[r²SCAN] As dangling bond (backed by one As, one Ga and one In) with added Cl near the interface of Al₂O₃ on As-terminated In₀.₅Ga₀.₅As(001), in the In₀.₅Ga₀.₅As layer, 1.3 Å from its lower arsenic-terminated (001) boundary with Al₂O₃ (interface 2) (remark: one site in one model; one charge is only metastable; a lower structure may be missing; the passivant also bonds to other atoms; the passivant doesn't stay bonded at the defect; the defect moves or rebonds away from this site; a nearby site is lower; a lower state of another sort isn't counted; the same calculation in HSE06 missed its lab check): trap energy ET − EV for the 0/-1 transition, with respect to the In₀.₅Ga₀.₅As valence band = -0.12 eV
[TASK] an As vacancy near the interface of pseudomorphic In0.5Al0.5As on In0.5Ga0.5As(001), 8.1 Å into the In0.5Al0.5As from interface 2, at a site bonded to 2 Al + 2 In (remark: one site in one model; one charge is only metastable; includes a wider rearrangement of the stack; the same calculation in HSE06 missed its lab check): trap energy ET − EV for the -1/-2 transition, with respect to the In₀.₅Ga₀.₅As valence band = 1.39 eV